DFT results

Compound	Space group	System	Method	Result
monoclinic RbOH·3H2O	P21/c, no. 14	-	r²SCAN+rVV10	mean Bader effective charge Q_B of Rb 0.90 e; mean Bader effective charge Q_B of O -1.31 e; mean Bader effective charge Q_B of H 0.62 e
ZrCu4Zn8	I4/mmm	-	r²SCAN	volume 14 Å3/atom
GdCl3	Cmcm	-	r²SCAN+rVV10	gadolinium electric field gradient (V_zz) -9.37 ×10²¹ V/m²; Gd-site field-gradient asymmetry parameter 0.21; abs(C_Q) for Gd 288 MHz; max. NQR freq. (Gd) 145 MHz
rhombohedral Rb5ErHfMo6O24	R-3c, no. 167	-	r²SCAN	formation energy per atom -2.5 eV atom⁻¹
trigonal CaRh2P2	P-3m1, no. 164	-	r²SCAN	N_3d(E_F) of Ca in states/(eV·Ca atom) 0.28; N_4d(E_F) of Rh in states/(eV·Rh atom) 0.64; N_3p(E_F) of P in states/(eV·P atom) 0.41
SrCaAt4	P2/m	-	r²SCAN+rVV10	strontium electric field gradient (V_zz) -0.80 ×10²¹ V/m²; Sr-site field-gradient asymmetry parameter 0.39; abs(C_Q) for Sr 5.87 MHz; max. NQR freq. (Sr) 0.966 MHz; calcium electric field gradient (V_zz) 0.22 ×10²¹ V/m²; Ca-site field-gradient asymmetry parameter 0.47
trigonal Nb3C2	P-3m1, no. 164	-	r²SCAN	volume 13 Å3/atom
orthorhombic La3Rh2Pd2Ge4	Immm, no. 71	-	r²SCAN	reflectivity at 450 nm 41 %; reflectivity at 550 nm 40 %; reflectivity at 633 nm 44 %; reflectivity at 650 nm 46 %
monoclinic C10H8BrS8	C2/c, no. 15	-	r²SCAN+rVV10	minimum C–H interatomic distance 1.09 angstrom; C–C nearest-neighbor distance 1.37 angstrom; minimum C–S interatomic distance 1.72 angstrom; minimum H–Br interatomic distance 2.66 angstrom
hexagonal CaZr3N4	P63/mmc, no. 194	-	r²SCAN	volume 13 Å3/atom
Ti2Pt9Sn	P4/mmm	119Sn Mössbauer spectrum	r²SCAN	δ(Sn) relative to CaSnO3 or SnO2 1.42 mm/s; Mössbauer quadrupole splitting of tin -0.34 mm/s; tin electric field gradient (V_zz) 4.10 ×10²¹ V/m²; Sn-site field-gradient asymmetry parameter 0.00
CoScO3 perovskite	-	-	r²SCAN+U shifted to the HSE06 gap	long-wavelength limit of the optical refractive index n_∞ 2.37; high-frequency dielectric constant 5.61; n at 589 nm 2.48; long-wavelength birefringence 0.050; Δn at 589 nm 0.060; V_d 17
rhombohedral BiZnO3	R3, no. 146	-	GW (G0W0 from r²SCAN)	calculated smallest direct gap 2.27 eV; Z factor at the valence band edge 0.73; quasi-particle pole strength at the conduction band bottom 0.76; calculated E_g (with SOC) 1.54 eV; calculated lowest direct energy gap with spin–orbit effects 2.26 eV
monoclinic Ba3Zn4Al2	C2/m, no. 12	-	r²SCAN	formation energy per atom -0.2 eV atom⁻¹
triclinic YPS4	P-1, no. 2	-	r²SCAN+rVV10 shifted to the HSE06 gap	E_onset (direct absorption, α = 1/μm) 3.49 eV; calculated excess of the optical onset over the energy gap 0.44 eV; E_onset (direct absorption, α = 10/μm) 4.08 eV; direct optical absorption coefficient α at λ = 589 nm 0.00 per μm; theoretical maximum power conversion efficiency of a 0.5 μm thick solar cell from direct absorption 1.9 %
triclinic C10H6N2O4S	P-1, no. 2	-	r²SCAN+rVV10	hole effective mass at 4° from the a axis 1.5 m₀; valence-band hole effective mass at an angle of 16° to c 14 m₀; hole effective mass at 4° from the normal to the ac plane 35 m₀